Computed values

MgCd2Zn3O6 [P3m1] (+1% biaxial strain in the (0001) plane) was studied in MACE-MPA-0 (machine-learned potential), where its total energy per atom referenced to zero strain equals 1.293 meV atom⁻¹ and its mean in-plane stress (negative in compression) equals 1.481 GPa.
Cd<sub>2</sub>SSe [Cm, monoclinic] was studied in DFT (LDA), where its cell volume per atom equals 25.9 Å^3/atom.